First-principles data

- amorphous InGaZnO4 of low density (4.75 g/cm³), In atom (bonded to 5 O; 2.56 Å from the defect) at interstitial H (charge +1; as a hydroxyl; nearest metals In at 2.6 Å, In at 2.6 Å, In at 3.0 Å, Ga at 3.0 Å and Zn at 3.3 Å): HSE06 on r2SCAN geometries (remark: such values missed their lab check, which had only other elements; a learned potential made the glass; the sign means little, as η is near 1) quadrupole coupling constant C_Q of ¹¹⁵In 246 MHz